Q: What does AM05 give for YInO3 (R32) (remark: doubtful)?
A: The directionally averaged hole effective mass (harmonic mean) is 2.148 mₑ.